Computed values

* Ca$_2$MgZnN (space group P4/mmm): LDA (remark: doubtful: the cell and its end members may not have kept one structure) energy of mixing from Ca3ZnN and Mg3ZnN in the Pm-3m structure -8.571 meV/atom